Simulation summary

A neutral vacancy on the Ti sublattice in TiMnPd6 (P4/mmm, no. 123) (supercell of 32 atoms) was studied in GAM, where its density of states within about 0.4 eV of the Fermi level equals 0.863 states/eV per atom, its spin polarisation near the Fermi level equals -1.80 %, its net spin moment of the cell equals 18.25 μB and its largest spin moment on one atom equals 4.164 μB.

Co2Ga3Sn (Fmm2, no. 42) was studied in r²SCAN, where its density of states within about 0.4 eV of the Fermi level equals 0.577 states/eV per atom.

Within r2SCAN+SOC, a neutral vacancy on the Pt sublattice in YRhPt2 (P4/mmm, no. 123) (supercell of 32 atoms) is found to have a density of states within about 0.4 eV of the Fermi level of 0.821 states/eV per atom.

Within r²SCAN, Pt2Cu3 (P42/m, no. 84) is found to have a density of states within about 0.4 eV of the Fermi level of 0.589 states/eV per atom.

Ca on the Ba site in BaLaZn4 (P6/mmm, no. 191) (with 11.1% calcium) was studied in r²SCAN, where its density of states within about 0.4 eV of the Fermi level equals 0.694 states/eV per atom.

TiNb2Pt (P42/mmc, no. 131) was studied in r2SCAN+SOC, where its density of states within about 0.4 eV of the Fermi level equals 0.801 states/eV per atom.

Within PBEsol, Zn substituting for Fe in edgarite (Nb3FeS6) (P6322) (1 in 4) is found to have a density of states within about 0.4 eV of the Fermi level of 0.323 states/eV per atom, a spin polarisation near the Fermi level of 7.20 %, a net spin moment of the cell of 2.002 μB and a largest spin moment on one atom of 0.580 μB.

Fe substituting for W in W2B (I4/mcm) (6.25% Fe) was studied in LDA, where its density of states within about 0.4 eV of the Fermi level equals 0.564 states/eV per atom, its spin polarisation near the Fermi level equals -5.63 %, its net spin moment of the cell equals 0.787 μB and its largest spin moment on one atom equals 0.830 μB.